Simulation summary

## tetragonal Ge2 In1 O8 Pa1 (I-4m2)
r²SCAN results
5s-projected electron count per In site in the occupied bands: 0.5
In 5s-band center vs. VBM (occupied states): -4.94 eV
5p-projected electron count per In site in the occupied bands: 0.7
In 5p-band center vs. VBM (occupied states): -3.17 eV
6d-projected electron count per Pa site in the occupied bands: 1.5
Pa 6d-band center vs. VBM (occupied states): -3.10 eV

## orthorhombic O7 Sr2 Ta2 (Cmcm)
r²SCAN results
5d-projected electron count per Ta site in the occupied bands: 2.4
Ta 5d-band center vs. VBM (occupied states): -3.59 eV
2p-projected electron count per O site in the occupied bands: 5.0
O 2p-band center vs. VBM (occupied states): -2.16 eV

## tetragonal Au2 Bi1 Ho5 (I4/mcm)
r²SCAN results
6p-projected electron count per Bi site in the occupied bands: 3.8
EF-referenced center of mass of the occupied Bi 6p partial DOS: -2.96 eV

## tetragonal La1 Pd2 Sb2 (I4/mmm)
r²SCAN results
5s-projected electron count per Sb site in the occupied bands: 1.5
EF-referenced center of mass of the occupied Sb 5s partial DOS: -10.24 eV
5p-projected electron count per Sb site in the occupied bands: 3.4
EF-referenced center of mass of the occupied Sb 5p partial DOS: -3.83 eV

## monoclinic C7H4N4S (P21/c)
r2SCAN+rVV10 results
3p-projected electron count per S site in the occupied bands: 3.7
S 3p-band center vs. VBM (occupied states): -3.31 eV

## trigonal Ba1 O6 Pa1 Ta1 (P-31c)
r²SCAN results
5p-projected electron count per Ba site in the occupied bands: 5.9
Ba 5p-band center vs. VBM (occupied states): -10.22 eV
6d-projected electron count per Pa site in the occupied bands: 1.6
Pa 6d-band center vs. VBM (occupied states): -2.98 eV
5f-projected electron count per Pa site in the occupied bands: 1.5
Pa 5f-band center vs. VBM (occupied states): -1.46 eV

## CsMgCrCl6 (P312)
r2SCAN+U+rVV10 results
5p-projected electron count per Cs site in the occupied bands: 6.0
Cs 5p-band center vs. VBM (occupied states): -6.25 eV
3d-projected electron count per Cr site in the occupied bands: 4.4
Cr 3d-band center vs. VBM (occupied states): -1.90 eV
3p-projected electron count per Cl site in the occupied bands: 5.6
Cl 3p-band center vs. VBM (occupied states): -1.68 eV

## orthorhombic Ag5 Cl2 P1 S4 (Amm2)
r²SCAN results
4d-projected electron count per Ag site in the occupied bands: 9.9
Ag 4d-band center vs. VBM (occupied states): -2.76 eV
3p-projected electron count per P site in the occupied bands: 2.8
3p-projected electron count per S site in the occupied bands: 4.7
S 3p-band center vs. VBM (occupied states): -3.18 eV
3p-projected electron count per Cl site in the occupied bands: 5.6

## tetragonal Au1 Ru2 Y5 (I4/mcm)
r²SCAN results
4d-projected electron count per Y site in the occupied bands: 2.0
EF-referenced center of mass of the occupied Y 4d partial DOS: -1.81 eV
4d-projected electron count per Ru site in the occupied bands: 7.6
EF-referenced center of mass of the occupied Ru 4d partial DOS: -1.91 eV
5d-projected electron count per Au site in the occupied bands: 9.6
EF-referenced center of mass of the occupied Au 5d partial DOS: -4.82 eV

## triclinic Fe1 In1 Li2 O14 P4 (P1)
r2SCAN+U results
3d-projected electron count per Fe site in the occupied bands: 5.6
Fe 3d-band center vs. VBM (occupied states): -5.59 eV
5s-projected electron count per In site in the occupied bands: 0.5
In 5s-band center vs. VBM (occupied states): -6.24 eV
5p-projected electron count per In site in the occupied bands: 0.7
In 5p-band center vs. VBM (occupied states): -4.66 eV

## orthorhombic Ba1 Mg1 Se2 (Cmcm)
r2SCAN+rVV10 results
5p-projected electron count per Ba site in the occupied bands: 6.0
Ba 5p-band center vs. VBM (occupied states): -12.43 eV
4p-projected electron count per Se site in the occupied bands: 5.5
Se 4p-band center vs. VBM (occupied states): -1.59 eV

## rhombohedral Ag1 O12 P3 Sn2 (R-3)
r²SCAN results
3p-projected electron count per P site in the occupied bands: 1.0
P 3p-band center vs. VBM (occupied states): -5.99 eV
2p-projected electron count per O site in the occupied bands: 5.1
O 2p-band center vs. VBM (occupied states): -3.70 eV

## monoclinic Au1 Ca4 Cu1 (C2/c)
r²SCAN results
3d-projected electron count per Cu site in the occupied bands: 9.9
EF-referenced center of mass of the occupied Cu 3d partial DOS: -3.07 eV
5d-projected electron count per Au site in the occupied bands: 9.9
EF-referenced center of mass of the occupied Au 5d partial DOS: -4.77 eV

## orthorhombic Al1 Bi3 Ca3 (Cmce)
r2SCAN+rVV10 results
3p-projected electron count per Al site in the occupied bands: 2.1
6s-projected electron count per Bi site in the occupied bands: 1.7
Bi 6s-band center vs. VBM (occupied states): -10.62 eV
6p-projected electron count per Bi site in the occupied bands: 4.5
Bi 6p-band center vs. VBM (occupied states): -1.87 eV

## CuTa2(P2O7)3 (P21/c)
r2SCAN+U results
3d-projected electron count per Cu site in the occupied bands: 9.1
Cu 3d-band center vs. VBM (occupied states): -2.78 eV
5d-projected electron count per Ta site in the occupied bands: 2.3
Ta 5d-band center vs. VBM (occupied states): -5.72 eV
3p-projected electron count per P site in the occupied bands: 1.1
P 3p-band center vs. VBM (occupied states): -6.25 eV

## C18H12Br2O2 (P21)
r2SCAN+rVV10 results
2p-projected electron count per C site in the occupied bands: 2.7
C 2p-band center vs. VBM (occupied states): -5.49 eV
1s-projected electron count per H site in the occupied bands: 0.7
H 1s-band center vs. VBM (occupied states): -5.97 eV
2p-projected electron count per O site in the occupied bands: 4.2
O 2p-band center vs. VBM (occupied states): -4.71 eV

## TlMgGaF6 (Imma)
r²SCAN results
6s-projected electron count per Tl site in the occupied bands: 1.9
Tl 6s-band center vs. VBM (occupied states): -1.29 eV
6p-projected electron count per Tl site in the occupied bands: 0.3
Tl 6p-band center vs. VBM (occupied states): -1.96 eV
4s-projected electron count per Ga site in the occupied bands: 0.4
Ga 4s-band center vs. VBM (occupied states): -5.55 eV

## orthorhombic O4 Sn3 (Pbam)
r²SCAN results
5s-projected electron count per Sn site in the occupied bands: 1.3
Sn 5s-band center vs. VBM (occupied states): -5.60 eV
5p-projected electron count per Sn site in the occupied bands: 1.1
Sn 5p-band center vs. VBM (occupied states): -4.42 eV
2p-projected electron count per O site in the occupied bands: 5.0
O 2p-band center vs. VBM (occupied states): -4.48 eV

## TlCa2PuBr8 (P2/m)
r2SCAN+U results
4p-projected electron count per Br site in the occupied bands: 5.5
Br 4p-band center vs. VBM (occupied states): -2.12 eV

## orthorhombic Mo1 S6 Se2 Ta3 (Imm2)
r2SCAN+rVV10 results
5d-projected electron count per Ta site in the occupied bands: 3.8
4d-projected electron count per Mo site in the occupied bands: 5.2
EF-referenced center of mass of the occupied Mo 4d partial DOS: -2.74 eV
4p-projected electron count per Se site in the occupied bands: 4.2
EF-referenced center of mass of the occupied Se 4p partial DOS: -3.00 eV
3p-projected electron count per S site in the occupied bands: 4.4

## tetragonal Au1 O2 Pd1 Rb5 (P4/mmm)
r2SCAN+rVV10 results
2p-projected electron count per O site in the occupied bands: 5.3
EF-referenced center of mass of the occupied O 2p partial DOS: -2.11 eV

## orthorhombic Ga1 Gd1 Rh2 Y1 (Imm2)
r²SCAN results
4d-projected electron count per Rh site in the occupied bands: 8.4
EF-referenced center of mass of the occupied Rh 4d partial DOS: -2.55 eV
4s-projected electron count per Ga site in the occupied bands: 1.2
EF-referenced center of mass of the occupied Ga 4s partial DOS: -7.03 eV
4p-projected electron count per Ga site in the occupied bands: 2.2
EF-referenced center of mass of the occupied Ga 4p partial DOS: -2.96 eV

## rhombohedral Al2 F9 In3 (R-3c)
r²SCAN results
5s-projected electron count per In site in the occupied bands: 1.8
In 5s-band center vs. VBM (occupied states): -0.96 eV
5p-projected electron count per In site in the occupied bands: 0.4
In 5p-band center vs. VBM (occupied states): -3.70 eV
3p-projected electron count per Al site in the occupied bands: 0.5
Al 3p-band center vs. VBM (occupied states): -5.33 eV

## tetragonal Ge1 Hf4 Si1 (I422)
r²SCAN results
3p-projected electron count per Si site in the occupied bands: 3.0
EF-referenced center of mass of the occupied Si 3p partial DOS: -3.26 eV